{"formula": "LuInO2F2", "sg": "Pc, no. 7", "xc": "WC", "remark": "doubtful: it includes the strain energy of another functional's geometry", "energy of mixing from InOF and LuOF in the P21/c structure [meV/atom]": 21.79}